Calculated properties

We ran optB88-vdW//rev-vdW-DF2 on Mo((CH3)3CN)2(N(CH3)2)2 adsorbed on Mo/N-terminated β-Mo2N(001) (remark: the same calculation in rev-vdW-DF2 missed its lab check on binding energies) and found that its ΔG_ads (harmonic approximation, 200 °C, 10 Pa) is -3.57 eV, its ΔG_ads (harmonic approximation, 300 °C, 10 Pa) is -3.15 eV and its ΔG_ads (harmonic approximation, 400 °C, 10 Pa) is -2.73 eV.
When CH3I adsorbed on Si-terminated PtSi(011) (axes b < a < c) is calculated with rev-vdW-DF2 (remark: this method missed its lab check on binding energies), the ΔG_ads (harmonic approximation, 200 °C, 10 Pa) is 0.55 eV, the ΔG_ads (harmonic approximation, 300 °C, 10 Pa) is 0.76 eV and the ΔG_ads (harmonic approximation, 400 °C, 10 Pa) is 0.97 eV.
When SiF2I2 adsorbed on Si-terminated Mo3Si(110) is calculated with rev-vdW-DF2 (remark: this method missed its lab check on binding energies; some starts fell apart, so it may be short-lived), the ΔG_ads (harmonic approximation, 200 °C, 10 Pa) is -0.39 eV, the ΔG_ads (harmonic approximation, 300 °C, 10 Pa) is -0.13 eV and the ΔG_ads (harmonic approximation, 400 °C, 10 Pa) is 0.13 eV.
When AlHI2 adsorbed on the (110) facet of Al3Ta with Al as the terminating layer is calculated with r2SCAN+rVV10//rev-vdW-DF2 (remark: the same calculation in rev-vdW-DF2 missed its lab check on binding energies), the ΔG_ads (harmonic approximation, 200 °C, 10 Pa) is -1.35 eV, the ΔG_ads (harmonic approximation, 300 °C, 10 Pa) is -1.07 eV and the ΔG_ads (harmonic approximation, 400 °C, 10 Pa) is -0.80 eV.
When CH3CHCH2 adsorbed on N-terminated ε-TaN(10-11) is calculated with optB88-vdW//rev-vdW-DF2 (remark: the same calculation in rev-vdW-DF2 missed its lab check on binding energies), the ΔG_ads (harmonic approximation, 200 °C, 10 Pa) is -0.70 eV, the ΔG_ads (harmonic approximation, 300 °C, 10 Pa) is -0.41 eV and the ΔG_ads (harmonic approximation, 400 °C, 10 Pa) is -0.14 eV.
When CH3NCHC(CH2)OH on δ-Ni2Si(100), Ni-terminated, in the b < a < c axis setting is calculated with optB88-vdW//rev-vdW-DF2 (remark: the same calculation in rev-vdW-DF2 missed its lab check on binding energies), the ΔG_ads (harmonic approximation, 200 °C, 10 Pa) is -0.63 eV, the ΔG_ads (harmonic approximation, 300 °C, 10 Pa) is -0.35 eV and the ΔG_ads (harmonic approximation, 400 °C, 10 Pa) is -0.07 eV.
We ran optB88-vdW//rev-vdW-DF2 on CH3C(CH2)OH adsorbed on the (111) facet of CoSi2 with Si as the terminating layer (remark: the same calculation in rev-vdW-DF2 missed its lab check on binding energies) and found that its ΔG_ads (harmonic approximation, 200 °C, 10 Pa) is 0.42 eV, its ΔG_ads (harmonic approximation, 300 °C, 10 Pa) is 0.66 eV and its ΔG_ads (harmonic approximation, 400 °C, 10 Pa) is 0.91 eV.
When CHCCHCHCHO adsorbed on Mo(110) is calculated with optB88-vdW//rev-vdW-DF2 (remark: the same calculation in rev-vdW-DF2 missed its lab check on binding energies), the ΔG_ads (harmonic approximation, 200 °C, 10 Pa) is -4.40 eV, the ΔG_ads (harmonic approximation, 300 °C, 10 Pa) is -4.06 eV and the ΔG_ads (harmonic approximation, 400 °C, 10 Pa) is -3.73 eV.